Computed values

BaCaNi (P21/m) (under uniaxial strain of +2% in the [100] direction) was studied in DFT-PBEsol, where its energy relative to the unstrained cell equals 0.752 meV/atom and its uniaxial stress, positive in tension equals 0.346 GPa. SbPO2F6 (P-1) was studied in r2SCAN+rVV10, where its volume equals 13.6 Å³ per atom.